crystal; theory; remark; εs
non-crystalline hafnium silicon oxide (Si/(Hf+Si) = 0.21); r2SCAN; a learned potential made the glass; 15.9
amorphous Zr68Al32 oxide; r2SCAN; a learned potential made the glass; 18.8